DFT results

With r²SCAN+rVV10, we obtain for the band of the O-H stretch of weakly hydrogen-bonded OH bonded to two Al (mixed with the O-H stretch of hydrogen-bonded OH bonded to two Al; one mode per cell) at the reacting site before the step O-H* + O-MoF5* → (O)2MoF4* + HF (earlier: MoF6 binds at O-H and loses F as HF) on hydroxyl-terminated α-Al2O3(0001) (15.3 μ-OH/nm²) (in-plane cell area of 1.4 nm²) a mean bond distance of the stretching bonds of 0.962 Å, an axial component of the bond's Cartesian interatomic force constant of 48.9 eV/Å² and a H···F hydrogen-bond length of 2.25 Å.